Calculated properties

IrGa2O6 [Pnnm]
functional: r²SCAN
longest distance from Ir to its first shell of neighbours: 1.956 Å